Simulation summary

Compound, Symmetry, Method, Density of states within about 0.4 eV of the Fermi level [states/eV per atom]
ordered PtS0.5SeTe0.5, #8, HISS, 0.085
BaZnGa2Al, #119, r2SCAN+D3(BJ)+SOC, 0.317